Calculated properties

bare Co(0001), ordered monolayer of the alcohol C8H18O (R-OH → RO* + ½ H2, R = octyl), 4.76 molecules per nm², 1 per cell by rev-vdW-DF2 => number of gauche dihedrals in the tail chains 0 per cell, number of adsorbate–surface bonds averaged over the molecules 3 per molecule, average adsorbate–substrate bond length d(O–Co) 1.99 angstrom
bare Au(111), ordered monolayer of the thiol C4H10S (R-SH → RS* + ½ H2, R = butyl), 4.58 molecules per nm², 1 per cell by rev-vdW-DF2 (remark: without the metal adatoms that real thiolates bind; without the herringbone reconstruction) => number of gauche dihedrals in the tail chains 0 per cell, number of adsorbate–surface bonds averaged over the molecules 2 per molecule, average adsorbate–substrate bond length d(S–Au) 2.48 angstrom
pristine (111) face of Cu2O, ordered monolayer of the carboxylic acid C9H18O2 (R-COOH → RCOO* + H*, R = octyl, H* on a surface anion), 3.23 molecules per square nanometre, with 1 in the computational cell by rev-vdW-DF2 (remark: a non-stoichiometric surface may be more stable; protons moved, so the layer isn't quite the equation's product; includes a rearrangement of the surface) => number of gauche dihedrals in the tail chains 0 per cell, number of adsorbate–surface bonds averaged over the molecules 1 per molecule, molecule–substrate bond length d(O–Cu) 1.86 angstrom
adsorbate-free α-Al2O3(0001), ordered monolayer of the phosphonic acid C4H11O3P (R-PO(OH)2 → RPO3H* + H*, R = butyl, H* on a surface anion), 5.11 molecules per square nanometre, with 1 in the computational cell by rev-vdW-DF2 (remark: protons moved, so the layer isn't quite the equation's product; includes a rearrangement of the surface) => number of gauche dihedrals in the tail chains 0 per cell, number of adsorbate–surface bonds averaged over the molecules 3 per molecule, average adsorbate–substrate bond length d(O–Al) 1.84 angstrom
(100) face of bare copper, ordered monolayer of the alkyne C10H18 (R-C≡CH → RCC* + ½ H2, R = octyl), 4.51 molecules per square nanometre, with 2 in the computational cell by rev-vdW-DF2 => number of gauche dihedrals in the tail chains 0 per cell, number of adsorbate–surface bonds averaged over the molecules 6 per molecule, average adsorbate–substrate bond length d(C–Cu) 2.16 angstrom
bare monoclinic HfO2(-111), ordered monolayer of the amine C12H27N (R-NH2 → RNH2*, R = dodecyl), 2.29 molecules per nm², 1 per cell by rev-vdW-DF2 => number of gauche dihedrals in the tail chains 0 per cell, number of adsorbate–surface bonds averaged over the molecules 1 per molecule, molecule–substrate bond length d(N–Hf) 2.36 angstrom
(110) face of bare molybdenum, ordered monolayer of the thiol C12H26S (R-SH → RS* + ½ H2, R = dodecyl), 4.09 molecules per square nanometre, with 2 in the computational cell by rev-vdW-DF2 => number of gauche dihedrals in the tail chains 0 per cell, number of adsorbate–surface bonds averaged over the molecules 3.5 per molecule, average adsorbate–substrate bond length d(S–Mo) 2.52 angstrom
bare wurtzite ZnO(10-10), ordered monolayer of the phosphonic acid C8H19O3P (R-PO(OH)2 → RPO3H* + H*, R = octyl, H* on a surface anion), 2.39 molecules per square nanometre, with 2 in the computational cell by rev-vdW-DF2 (remark: protons moved, so the layer isn't quite the equation's product) => number of gauche dihedrals in the tail chains 0 per cell, number of adsorbate–surface bonds averaged over the molecules 2 per molecule, average adsorbate–substrate bond length d(O–Zn) 1.94 angstrom
β-Si3N4(0001) with surface densities of 6.0 nm⁻² for OH and 6.0 nm⁻² for NH, ordered monolayer of the silanetriol C11H26O4Si (O-H* + R-Si(OH)3 → O-Si(OH)2R* + H2O, R = 11-hydroxyundecyl), 2 molecules per square nanometre, with 1 in the computational cell by rev-vdW-DF2 (remark: the silanes aren't cross-linked) => number of gauche dihedrals in the tail chains 0 per cell, number of adsorbate–surface bonds averaged over the molecules 1 per molecule, molecule–substrate bond length d(Si–O) 1.69 angstrom
TiO2 (anatase, (101) surface, no adsorbates), ordered monolayer of the thiol C11H24S (R-SH → RS* + H*, R = undecyl, H* on a surface anion), 5.17 molecules per square nanometre, with 2 in the computational cell by rev-vdW-DF2 (remark: protons moved, so the layer isn't quite the equation's product) => number of gauche dihedrals in the tail chains 0 per cell, number of adsorbate–surface bonds averaged over the molecules 1 per molecule, average adsorbate–substrate bond length d(S–Ti) 2.60 angstrom
bare rutile SnO2(110), ordered monolayer of the thiol C4H10S (R-SH → RS* + H*, R = butyl, H* on a surface anion), 4.66 molecules per nm², 2 per cell by rev-vdW-DF2 (remark: sensitive to the slab's thickness; the slab's gap closes, so charge may pass between its sides) => number of gauche dihedrals in the tail chains 0 per cell, number of adsorbate–surface bonds averaged over the molecules 1 per molecule, average adsorbate–substrate bond length d(S–Sn) 2.53 angstrom
bare W(110), ordered monolayer of the thiol C10H5F17S (R-SH → RS* + ½ H2, R = 1H,1H,2H,2H-perfluorodecyl), 2.83 molecules per nm², 1 per cell by rev-vdW-DF2 => number of gauche dihedrals in the tail chains 0 per cell, number of adsorbate–surface bonds averaged over the molecules 3 per molecule, average adsorbate–substrate bond length d(S–W) 2.44 angstrom
(0001) face of bare ruthenium, ordered monolayer of the amine C4H11N (R-NH2 → RNH2*, R = butyl), 5.29 molecules per square nanometre, with 1 in the computational cell by rev-vdW-DF2 => number of gauche dihedrals in the tail chains 0 per cell, number of adsorbate–surface bonds averaged over the molecules 1 per molecule, molecule–substrate bond length d(N–Ru) 2.22 angstrom
bare TiN(100), ordered monolayer of the thiol C18H38S (R-SH → RS* + ½ H2, R = octadecyl), 4.48 molecules per nm², 2 per cell by rev-vdW-DF2 => number of gauche dihedrals in the tail chains 0 per cell, number of adsorbate–surface bonds averaged over the molecules 2 per molecule, average adsorbate–substrate bond length d(S–Ti) 2.62 angstrom
(111) face of bare silver, ordered monolayer of the phosphonic acid C10H6F17O3P (R-PO(OH)2 → RPO3H* + ½ H2, R = 1H,1H,2H,2H-perfluorodecyl), 3.47 molecules per square nanometre, with 1 in the computational cell by rev-vdW-DF2 => number of gauche dihedrals in the tail chains 0 per cell, number of adsorbate–surface bonds averaged over the molecules 3 per molecule, average adsorbate–substrate bond length d(O–Ag) 2.39 angstrom
4H-SiC(0001), with one OH on each top Si atom, ordered monolayer of the silanetriol C18H40O3Si (O-H* + R-Si(OH)3 → O-Si(OH)2R* + H2O, R = octadecyl), 4.88 molecules per square nanometre, with 2 in the computational cell by rev-vdW-DF2 (remark: on the hexagonally stacked one of this polytype's two terraces; the silanes aren't cross-linked) => number of gauche dihedrals in the tail chains 0 per cell, number of adsorbate–surface bonds averaged over the molecules 1 per molecule, average adsorbate–substrate bond length d(Si–O) 1.69 angstrom
hydroxylated (0001) surface of α-quartz SiO2 (geminal silanols, 9.7 OH/nm²), ordered monolayer of the aminosilane C16H37NSi (O-H* + R-SiMe2(NMe2) → O-SiMe2R* + HNMe2, R = dodecyl), 2.44 molecules per square nanometre, with 2 in the computational cell by rev-vdW-DF2 => number of gauche dihedrals in the tail chains 1 per cell, number of adsorbate–surface bonds averaged over the molecules 1 per molecule, average adsorbate–substrate bond length d(Si–O) 1.69 angstrom
bare Ni(111), ordered monolayer of the thiol C4H10S (R-SH → RS* + ½ H2, R = butyl), 4.81 molecules per nm², 1 per cell by rev-vdW-DF2 => number of gauche dihedrals in the tail chains 0 per cell, number of adsorbate–surface bonds averaged over the molecules 3 per molecule, average adsorbate–substrate bond length d(S–Ni) 2.31 angstrom
pristine (10-10) face of GaN, ordered monolayer of the thiol C8H18S (R-SH → RS* + H*, R = octyl, H* on a surface anion), 4.06 molecules per square nanometre, with 2 in the computational cell by rev-vdW-DF2 => number of gauche dihedrals in the tail chains 0 per cell, number of adsorbate–surface bonds averaged over the molecules 1.5 per molecule, average adsorbate–substrate bond length d(S–Ga) 2.42 angstrom
clean (001) surface of monoclinic WO3, ordered monolayer of the thiol C11H24OS (R-SH → RS* + H*, R = 11-hydroxyundecyl, H* on a surface anion), 1.84 molecules per square nanometre, with 1 in the computational cell by rev-vdW-DF2 (remark: protons moved, so the layer isn't quite the equation's product) => number of gauche dihedrals in the tail chains 0 per cell, number of adsorbate–surface bonds averaged over the molecules 1 per molecule, molecule–substrate bond length d(S–W) 2.81 angstrom